r²SCAN predicts that SnAg2BaS4 (space group I222) (gap: HSE06, wavelength: 589, thickness: 500) has a calculated Kane energy parameter of the lowest vertical band-to-band transition of 0.08 eV.
r²SCAN predicts that GaInMgO4 (space group R3m) (gap: HSE06, wavelength: 589, thickness: 500) has a calculated Kane energy parameter of the lowest vertical band-to-band transition of 2.81 eV.
r²SCAN gives Cd2Ge2AsP3 (space group C2) (gap: HSE06, wavelength: 589, thickness: 500) a calculated Kane energy parameter of the lowest vertical band-to-band transition of 4.42 eV.
r²SCAN gives stannite CuZn2GaSe4 (space group I-42m) (gap: HSE06, wavelength: 589, thickness: 500) a calculated Kane energy parameter of the lowest vertical band-to-band transition of 2.34 eV.
r²SCAN predicts that boron carbide (space group Cm) (gap: HSE06, wavelength: 589, thickness: 500) has a calculated Kane energy parameter of the lowest vertical band-to-band transition of 0.02 eV.
r²SCAN+rVV10 predicts that Sn3BaO4 (space group P-62c) (gap: G0W0, wavelength: 589, thickness: 500) has a calculated Kane energy parameter of the lowest vertical band-to-band transition of 2.65 eV.
r²SCAN predicts that Ag4HgGe2S7 (space group Cc) (gap: HSE06, wavelength: 589, thickness: 500) has a calculated Kane energy parameter of the lowest vertical band-to-band transition of 1.72 eV.
r²SCAN+U gives Mo2MgO4 (space group Fd-3m) (gap: HSE06, wavelength: 589, thickness: 500) a calculated Kane energy parameter of the lowest vertical band-to-band transition of 0.01 eV.